[GGA-PBEsol] BaMg₂Si₂ (I4/mmm, no. 139): resistivity from phonons at 300 K (in the basal plane) = 44.25 μΩ cm, resistivity from phonons at 300 K (along c) = 45.08 μΩ cm, electron-phonon coupling constant λ = 0.238, electrons' mean free path at 300 K = 9.558 nm
[PET-MAD-S 1.6+D3(BJ) (machine-learned potential)] Rb2CdF2Cl2 (I4/mmm), at 3 GPa: lowest optical phonon at the zone centre (negative if imaginary) = 60.35 cm⁻¹
[r2SCAN+D3(BJ)] As₂STe₂ (R3̄m, no. 166): volume = 25.4 Å³ per atom
[GGA-PBEsol] Be₅Se₂Te₃ (I4̄m2, no. 119): hole mass (harmonic mean over directions) = 0.319 m_e, shear modulus (Hill average) = 44.88 GPa, Young's modulus (Hill average) = 110.0 GPa, elastic constant C11 = 134.5 GPa, elastic constant C12 = 22.19 GPa
[HSE06] CuMoRh₂ (I4/mmm, no. 139): calculated band gap = 0.00 eV
[PET-OMAD-S (machine-learned potential)] CaF₂ (Pnma, no. 62): shear modulus (Hill average) = 31.70 GPa, Young's modulus (Hill average) = 83.48 GPa, energy relative to the fluorite structure = 42.59 meV/atom, Poisson's ratio (Hill average) = 0.317, longitudinal speed of sound in a polycrystal = 5.772 km/s, transverse speed of sound in a polycrystal = 2.990 km/s [experimental value: CaF2 (Fm-3m): Young's modulus 99 GPa (polycrystal, Irtran 3); CaF2 (fluorite, Fm-3m): shear modulus 42.5 GPa, Poisson's ratio 0.29 (isotropic polycrystal average), longitudinal speed of sound 6.667 km/s (298 K, Hill average of single-crystal constants, pulse ultrasonic), transverse speed of sound 3.659 km/s (298 K, Hill average of single-crystal constants, pulse ultrasonic)]
[SCAN+rVV10] LaBrI2 (P21/m) (remark: doubtful): hole mass (harmonic mean over directions) = 0.732 m_e
[GGA-PBEsol] CGe₁₃ (I4̄m2, no. 119) (remark: without LO-TO splitting): top optical phonon = 444 cm⁻¹